Calculated properties

## corundum (aluminum oxide), molybdenum-for-aluminum substitution, charge -1, spin 1, about C3 symmetry, nucleus: Mo with 6 O at 2.10 to 2.12 Å, part of the defect and with the most spin
DD-PBE0 on HSE06 geometries results
remark: transition-metal guests' couplings missed their lab check; the orbital term is left out, and may be large
isotropic ⁹⁵Mo hyperfine coupling a: 109 MHz
anisotropic ⁹⁵Mo hyperfine constant b (A∥ = a + 2b): 14.6 MHz

## heavily vanadium-doped β-Ga2O3 (C2/m) with dopants occupying 8.33% of the gallium sites (3.2×10²¹ atoms/cm³), neutral dopant in a periodic supercell, site coordinated by 6 O, undoped r2SCAN lattice parameters, without SOC
LAK on r2SCAN geometries results
remark: not checked against measurements
calculated band center of the majority-spin V d states within the gap relative to E_VBM: 2.12 eV
calculated onset of the majority-spin V d-derived gap states above the VBM: 1.92 eV
calculated E_top(V d, majority spin, in gap) − E_VBM: 2.32 eV
electron filling of the spin-majority V d-derived gap level: 100 %
V-projected weight of the spin-majority V d gap state: 86 %